Simulation summary

When Ni6B2P in P-62m is calculated with r2SCAN, the volume is 9.4 Å³ per atom.